Simulation summary

At the HSE06 level, HfMn2O3 in P-62c shows an average volume per atom of 11.7 Å³ per atom. At the r2SCAN+D3(BJ) level, ZrTiSe3Te in Pm shows a lattice constant a of 6.439 angstrom, a b-axis lattice constant of 3.713 angstrom and a lattice constant c of 12.54 angstrom.